compound & space group & method & result \\
\hline
MnSn$_{3}$Se$_{4}$ & Cmmm, No. 65 & r²SCAN+rVV10 & mean Bader basin volume (Mn) 13.8 Å³; mean Bader basin volume (Sn) 22.9 Å³; mean Bader basin volume (Se) 29.5 Å³ \\
CsPuBr6 & R-3m & r²SCAN+U & mean Bader basin volume (Cs) 40.5 Å³; mean Bader basin volume (Pu) 18.2 Å³; mean Bader basin volume (Br) 41.6 Å³ \\
KLiSb$_{2}$Cl$_{8}$ & P$\bar{1}$, No. 2 & r²SCAN+rVV10 & mean Bader basin volume (K) 21.3 Å³; mean Bader basin volume (Li) 4.0 Å³; mean Bader basin volume (Sb) 22.2 Å³; mean Bader basin volume (Cl) 32.8 Å³ \\
BaIn2Sb2 & R-3m & r²SCAN+rVV10 & mean Bader basin volume (Ba) 29.4 Å³; mean Bader basin volume (In) 29.8 Å³; mean Bader basin volume (Sb) 43.8 Å³ \\
CoMnCrO$_{4}$ & Imma, No. 74 & r²SCAN+U & mean Bader basin volume (Co) 7.5 Å³; mean Bader basin volume (Mn) 11.5 Å³; mean Bader basin volume (Cr) 7.7 Å³; mean Bader basin volume (O) 11.4 Å³ \\
La$_{2}$TaMoN$_{5}$ & P2$_{1}$, No. 4 & r²SCAN & mean Bader basin volume (La) 18.3 Å³; mean Bader basin volume (Ta) 11.2 Å³; mean Bader basin volume (Mo) 12.1 Å³; mean Bader basin volume (N) 13.7 Å³ \\
NiRh4Al5 & P4/mmm & r²SCAN & mean Bader basin volume (Ni) 17.3 Å³; mean Bader basin volume (Rh) 21.5 Å³; mean Bader basin volume (Al) 5.2 Å³ \\
La2CoPd3As4 & P-4m2 & r²SCAN & mean Bader basin volume (La) 21.6 Å³; mean Bader basin volume (Co) 14.5 Å³; mean Bader basin volume (Pd) 18.7 Å³; mean Bader basin volume (As) 19.8 Å³ \\
Li6MnFe3(PO4)6 & P1 & r²SCAN+U & mean Bader basin volume (Li) 3.4 Å³; mean Bader basin volume (Mn) 8.0 Å³; mean Bader basin volume (Fe) 7.6 Å³; mean Bader basin volume (P) 2.8 Å³; mean Bader basin volume (O) 15.6 Å³ \\
Eu$_{5}$SiO$_{4}$Cl$_{6}$ & C2/c, No. 15 & r²SCAN & mean Bader basin volume (Eu) 19.6 Å³; mean Bader basin volume (Si) 2.8 Å³; mean Bader basin volume (O) 15.7 Å³; mean Bader basin volume (Cl) 28.7 Å³ \\
Ca$_{8}$Sb$_{4}$H$_{2}$O & I4/mmm, No. 139 & r²SCAN & mean Bader basin volume (Ca) 14.6 Å³; mean Bader basin volume (Sb) 52.0 Å³; mean Bader basin volume (O) 16.4 Å³; mean Bader basin volume (H) 10.8 Å³ \\
V$_{12}$AlGe$_{3}$ & Pmmm, No. 47 & r²SCAN & mean Bader basin volume (V) 12.2 Å³; mean Bader basin volume (Al) 14.3 Å³; mean Bader basin volume (Ge) 18.5 Å³ \\